| Formula | Symmetry | System | Theory | Remark | Result |
|---|---|---|---|---|---|
| silver cadmium tin sulfide Ag2CdSnS4 | Pm | +4.5% uniaxial strain parallel to [100] | GAM | doubtful: differences from other cells or methods may come from unequal k-meshes, smearings or other settings; without LO-TO splitting | ω_max(Γ) 337 cm-1 |
| ordered Hf0.5Ti0.5S2 | C2/c | at the lattice parameters of HfZrS4 | hybrid DFT (HSE06) | - | calculated VBM–CBM gap 1.4 eV |